Calculated properties

Task: estimate the r2SCAN+U result for ZnCrRhO4 (zinc chromium rhodium oxide) (space group No. 74).
Answer: net moment 0.00 μB per atom